Simulation summary

Within r2SCAN+rVV10, a single layer of Ga2Te3 adopting an α-In2Se3-type lattice (relaxation started from the polar configuration with the tetrahedral metal site below the octahedral one) (remark: not checked against measurements; the polar form is unstable; another form is lower than the polar one) is found to have a d_min(Ga–Te) for Ga with CN = 4 of 2.55 angstrom, a longest Ga–Te bond length (4-fold coordinated Ga) of 2.67 angstrom, a d_min(Ga–Te) for Ga with CN = 6 of 2.74 angstrom and a longest Ga–Te bond length (6-fold coordinated Ga) of 2.92 angstrom.